DFT results

According to r²SCAN, Ga2S2Te (Cc) has an average electron effective mass of 0.30 m₀. According to r²SCAN, KNaO (Cmce) has an average electron effective mass of 0.41 m₀. At the r²SCAN level, Cu2CaGeS2Te2 (Fmm2) shows an average electron effective mass of 0.52 m₀. At the GGA-PBEsol level, ordered Sc0.5In0.5N (P4/nmm) shows an average electron effective mass of 0.29 m₀. According to GGA-PBEsol, ordered Ga0.25Al0.75P0.5Sb0.5 (P-4m2) has an average electron effective mass of 0.38 m₀. At the GGA-PBEsol level, RbRhSe2 (R3m) shows an average electron effective mass of 0.31 m₀. At the GGA-PBEsol level, Ca3SeSiC2 (Cmmm) shows an average electron effective mass of 0.27 m₀. At the r²SCAN level, Cd6HgS6Se (R3m) shows an average electron effective mass of 0.12 m₀.